Crystal	Space group	System	Functional	Remark	Unpaired-electron count n_unp at a net charge of +1	Unpaired-electron count n_unp at a net charge of 0
SrLaMgTaO6	Pc	Al_Mg defect	r2SCAN with HSE06 band edges	further charges may be stable	0.00	1